Calculated properties

the aqueous half-reaction [Mn(OH)4(H2O)2]⁻ + H⁺ + e⁻ ⇌ [Mn(OH)3(H2O)2]⁻ + H2O was studied in ωB97M-V/SMD//B3LYP-D4 with 12 explicit outer waters (remark: the method's mean absolute error on like measurements is 0.19 V), where its standard reduction potential E° versus the standard hydrogen electrode equals 0.51 V.
Within HSE06-D3//r2SCAN+rVV10, MeCHO adsorbed on hydroxylated α-Al2O3(0001), with 15.3 bridging OH per nm² (undissociated, 0.73 molecules/nm²) (remark: not checked against measurements) is found to have an adsorption energy E_ads (negative = exothermic) of -0.54 eV.
A substitutional iron impurity at the gallium site in InGaZnO₄ (IGZO) (P2/m) (cation-ordered structure, total magnetic moment 4 μB for q = +1 and 5 μB for q = 0) was studied in DFT-HSE06, where its (+/0) charge transition level above the VBM equals 0.64 eV and its donor ionization energy (+/0) equals 2.38 eV.
Within DFT-r2SCAN, a complex of a nitrogen substitutional and carbon in an interstitial position in Si (silicon) (charge -1, C1 symmetry, local vibrational mode: the 4th highest of 5) is found to have a proportion of the vibrational mode's kinetic energy localised on the carbon of the defect of 0.78, a kinetic energy distribution (KED) fraction for one silicon atom 1.96 Å from the defect's carbon of 0.07, a kinetic energy distribution (KED) fraction for one silicon atom 2.00 Å from the defect's carbon of 0.06, a kinetic energy distribution (KED) fraction for one silicon atom 1.75 Å from the defect's nitrogen of 0.06 and a vibration angle of the defect's C atom from a ⟨111⟩ direction of 16 °.